Computed values

We ran B2GP-PLYP-D3(BJ)//ωB97X-D3(BJ) on dissociative electron ionisation of isolated CrS3 to CrS2⁺ + S + 2e⁻ (cation rearranged) (remark: not checked against measurements) and found that its thermochemical threshold E_th(0 K) is 9.86 eV.
When a Zn atom (bonded to 4 O; 3.19 Å from the defect) at an O vacancy (charge +2; the missing O was bonded to 1 Ga and 3 Zn; nearest metals Ga at 2.1 Å, Zn at 2.2 Å, Zn at 2.3 Å, Zn at 2.7 Å and Zn at 3.2 Å) in amorphous 2:1:2 indium-gallium-zinc oxide is calculated with r2SCAN (remark: such values missed their lab check; a learned potential made the glass; includes a lasting rearrangement of the glass), the C_Q (e²qQ/h) of ⁶⁷Zn is 24.8 MHz and the asymmetry parameter η of the electric field gradient tensor is 0.25.
When the gas-phase reaction AlH3 + H2S → AlH2(SH) + H2 is calculated with PBE0-D3(BJ) (remark: not checked against measurements; the barrier from the reactants' complex may be much higher), the single-step enthalpy of the transition state relative to separated reactants at 298 K is -20.8 kJ/mol and the activation entropy at 298 K and 1 bar for a single step, relative to separated reactants is -129 J/(mol K).
We ran r2SCAN molecular dynamics on the recoil ejection of W from the surface of bare W(110) (kick along the outward normal to the W atom, which has 10 W-W bonds to the surface and is outermost, 0.85 nm² cell at 0 K, one trajectory after a recoil of 11.18 eV) and found that its spin moment inside the atomic spheres of the tungsten at 159.03 fs is 4.36 μB, its spin moment inside the atomic spheres of the tungsten at 207.03 fs is 4.49 μB and its spin moment inside the atomic spheres of the tungsten at 261.03 fs is 4.54 μB.
We ran scalar-relativistic r2SCAN on an isolated pair of neutral Te and La atoms (lowest electronic state found) and found that its energy of the highest occupied orbital at an internuclear distance of 0.8 Å is -3.84 eV, its energy of the highest occupied orbital at an internuclear distance of 0.9 Å is -3.65 eV, its energy of the highest occupied orbital at an internuclear distance of 1 Å is -3.16 eV, its energy of the highest occupied orbital at an internuclear distance of 1.1 Å is -2.92 eV, its energy of the highest occupied orbital at an internuclear distance of 1.2 Å is -2.16 eV and its energy of the highest occupied orbital at an internuclear distance of 1.3 Å is -2.81 eV.
When wurtzite-type ZnO with cadmium substituted on 25% of the cation sites ((0001) film, ε_xx = ε_yy = +2%, single SQS cell (Zn36Cd12O48)) is calculated with PBEsol (remark: the same calculation in r2SCAN+rVV10 missed its lab check; the gap is narrow, which makes responses unsure), the ε_∞,⊥ is 6.73 and the high-frequency dielectric constant parallel to the c axis is 6.38.
We ran r2SCAN on substitutional S on the O site (SO) in monoclinic hafnia (P21/c, no. 14) (O site with 3 Hf ligands, mean bond length 2.08 Å, net spin moment 1 μB when the charge is +1 and 0 μB when it is 0) (remark: it has rearranged away from the named sites; one charge is never the lowest (negative U); such barriers missed their lab check, and real ones can be far lower) and found that its classical electron capture barrier at charge +1 from the configuration coordinate diagram is 1.03 eV and its Marcus barrier for conduction-band electron capture by the +1 charge state is 1.69 eV.
When interstitial H in amorphous InGaZnO4 (mean over sites, Fermi level at the conduction band minimum, against ½H2) is calculated with r2SCAN (remark: a learned potential made the glass; not checked against measurements; some of its traps are shallow in r2SCAN, and may ionise in a larger cell), the defect formation energy E^f[X^q] for q = -1 is 0.88 eV.